First-principles data

hafnium disulphide (HfS2) in R-3m, #166, P_S center by r2SCAN+rVV10 with HSE06 band edges → acceptor level (0/1−) above Ev 0.70 eV, acceptor level (0/1−) below Ec 1.08 eV